First-principles data

Within r²SCAN, Nb substituting for Hg in beta-mercury sulfide (substituted fraction x = 1/16) (remark: doubtful: the moment doesn't fit the electron count, so bands are partly filled on this k-mesh) is found to have a total magnetic moment per cell of 1.963 μ_B and a largest local spin magnetic moment μ$_{spin}$ of 1.100 μ_B. GaTa$_{2}$Hf$_{2}$Si in C2 was studied in r²SCAN, where its shear sound speed (polycrystalline) equals 3.035 km s⁻¹ and its Debye temperature from elastic constants equals 384.9 K.